Calculated properties

## initially bare α-Al2O3(0001), then modified (O replaced by 2 F: 5.1 per nm²), recoil ejection of AlF from the surface, kick along the outward normal to the group AlF as a whole with ligands that it shared with its neighbours, which has 2 Al-O, 2 Al-F and 1 F-Al bonds to the surface and whose Al lies 1.70 Å below the highest atom, 1.37 nm² cell at 0 K
r²SCAN results
mean Bader charge of the Al bonded to it (before the kick): 2.52 e
mean Bader charge of the F bonded to it (before the kick): -0.89 e
mean Bader charge of the O bonded to it (before the kick): -1.65 e